First-principles data

* gas-phase dissociative electron attachment e⁻ + Hf(NH2)2(NMe2)2 → Hf(NH2)2(NMe2) + NMe2⁻: r2SCAN-D4//ωB97X-D3(BJ) (remark: not checked against measurements) thermochemical threshold energy at 0 K 3.39 eV
* gas-phase dissociative electron attachment e⁻ + InMe3 → InMe2⁻ + CH3: r2SCAN-D4//ωB97X-D3(BJ) (remark: not checked against measurements) thermochemical threshold energy at 0 K 1.25 eV
* gas-phase dissociative electron attachment e⁻ + InEt2(hmds) → InEt2 + hmds⁻, hmds: bis(trimethylsilyl)amido: B2GP-PLYP-D3(BJ)//ωB97X-D3(BJ) (remark: not checked against measurements) thermochemical threshold energy at 0 K 1.19 eV
* gas-phase dissociative electron attachment e⁻ + W(O)Me2 → WMe2 + O⁻: r2SCAN-D4//ωB97X-D3(BJ) (remark: not checked against measurements; a ground state's spin is unsure) thermochemical threshold energy at 0 K 6.24 eV
* the gas-phase dissociative ionization e⁻ + CH2=CMeCOOMe → CH3OCO⁺ + CH3CCH2 + 2 e⁻, parent molecule: methyl methacrylate: PBE0-D3(BJ)//ωB97X-D3(BJ) thermochemical threshold energy at 0 K 11.68 eV
* the gas-phase dissociative ionization e⁻ + VO(OiPr)3 → V(OiPr)3 + O⁺ + 2 e⁻: PBE0-D3(BJ)//ωB97X-D3(BJ) (remark: not checked against measurements) thermochemical threshold energy at 0 K 19.76 eV
* the gas-phase dissociative electron attachment e⁻ + AlH(OMe) → AlH⁻ + OCH3: CCSD(T)//ωB97X-D3(BJ) (remark: not checked against measurements) thermochemical threshold energy at 0 K 3.24 eV
* the gas-phase dissociative electron attachment e⁻ + CF2ClCF2Cl → CF2Cl⁻ + CF2Cl, parent molecule: 1,2-dichlorotetrafluoroethane: CCSD(T)//ωB97X-D3(BJ) (remark: not checked against measurements) thermochemical threshold energy at 0 K 1.80 eV
* gas-phase dissociative ionization e⁻ + GaCl(NEt2) → GaCl + NEt2⁺ (rearranged) + 2 e⁻: ωB97M-V//ωB97X-D3(BJ) (remark: not checked against measurements) thermochemical threshold energy at 0 K 5.82 eV
* dissociative electron attachment to gas-phase BeH$_{2}$ yielding H⁻ and BeH: ωB97M-V//ωB97X-D3(BJ) (remark: not checked against measurements) thermochemical threshold energy at 0 K 3.35 eV
* the gas-phase ion-pair formation e⁻ + TeMe2 → TeMe⁻ + CH3⁺ + e⁻: CCSD(T)//ωB97X-D3(BJ) (remark: not checked against measurements) thermochemical threshold energy at 0 K 10.33 eV
* ScClI + Cl⁺ + 2e⁻ channel in the electron ionization of gas-phase ScCl$_{2}$I: r2SCAN-D4//ωB97X-D3(BJ) (remark: not checked against measurements) thermochemical threshold energy at 0 K 18.23 eV